Simulation summary

Compound  Symmetry  Theory  Result
Fr2YbI4  I4/mmm  r²SCAN+rVV10  electron density of states mass 0.34 m_e; effective density of conduction states at 300 K 5e+18 per cm³; distance to the next conduction band 0.03 eV; hole density of states mass 35 m_e; effective density of valence states at 300 K 5.2e+21 per cm³; distance to the next valence band 0.00 eV
NaMgSnCl6  P-31c  r²SCAN+rVV10  electron density of states mass 0.84 m_e; effective density of conduction states at 300 K 1.9e+19 per cm³; distance to the next conduction band of its spin 0.02 eV; distance to the conduction bottom of the other spin 3.53 eV; hole mass 16 m_e; hole density of states mass 17 m_e
Ba2Ru3O9(OH)  P212121  r2SCAN  electron density of states mass 3.4 m_e; effective density of conduction states at 300 K 1.6e+20 per cm³; distance to the next conduction band of its spin 0.00 eV; distance to the conduction bottom of the other spin 0.21 eV; hole mass 11 m_e; hole density of states mass 9.9 m_e
RbScCr2O8  C2/m  r2SCAN  electron density of states mass 2.0 m_e; effective density of conduction states at 300 K 7.1e+19 per cm³; distance to the next conduction band 0.14 eV; hole mass 3.7 m_e; hole density of states mass 5.1 m_e; effective density of valence states at 300 K 2.9e+20 per cm³
orthorhombic ZnSeO3  No. 61  r2SCAN  electron density of states mass 2.6 m_e; effective density of conduction states at 300 K 1.1e+20 per cm³; distance to the next conduction band 0.00 eV; hole mass 4.3 m_e; hole density of states mass 9.1 m_e; effective density of valence states at 300 K 6.9e+20 per cm³
rhombohedral Na3Rh3GeO8  No. 166  r2SCAN  electron density of states mass 2.1 m_e; effective density of conduction states at 300 K 7.6e+19 per cm³; distance to the next conduction band 0.39 eV; hole mass 3.3 m_e; hole density of states mass 7.1 m_e; effective density of valence states at 300 K 4.7e+20 per cm³
monoclinic Rb2K2V2O7  No. 12  r2SCAN  electron density of states mass 4.4 m_e; effective density of conduction states at 300 K 2.3e+20 per cm³; distance to the next conduction band 0.03 eV; hole mass 7.8 m_e; hole density of states mass 7.4 m_e; effective density of valence states at 300 K 5.1e+20 per cm³
triclinic C10H10FNO3S  No. 2  r²SCAN+rVV10  electron density of states mass 9.6 m_e; effective density of conduction states at 300 K 7.4e+20 per cm³; distance to the next conduction band 0.30 eV; hole mass 4.1 m_e; hole density of states mass 6.2 m_e; effective density of valence states at 300 K 3.9e+20 per cm³
Li3AgNp2S6  C2/m  r2SCAN  electron density of states mass 12 m_e; effective density of conduction states at 300 K 1.1e+21 per cm³; distance to the next conduction band of its spin 0.00 eV; hole mass 0.86 m_e; hole density of states mass 1.5 m_e; effective density of valence states at 300 K 4.6e+19 per cm³
monoclinic Tl2CePuS4  No. 10  r²SCAN+rVV10  electron density of states mass 6.7 m_e; effective density of conduction states at 300 K 4.3e+20 per cm³; distance to the next conduction band of its spin 0.06 eV; hole density of states mass 27 m_e; effective density of valence states at 300 K 3.6e+21 per cm³; distance to the next valence band of its spin 0.55 eV
Li2EuGeSe3S  Cm  r2SCAN  electron density of states mass 0.48 m_e; effective density of conduction states at 300 K 8.4e+18 per cm³; distance to the next conduction band of its spin 1.10 eV; hole density of states mass 37 m_e; effective density of valence states at 300 K 5.5e+21 per cm³; distance to the next valence band of its spin 0.00 eV
monoclinic Bi2FePdO6  No. 14  r²SCAN+U  electron density of states mass 1.8 m_e; effective density of conduction states at 300 K 6e+19 per cm³; distance to the next conduction band of its spin 0.34 eV; hole mass 1.2 m_e; hole density of states mass 2.5 m_e; effective density of valence states at 300 K 9.7e+19 per cm³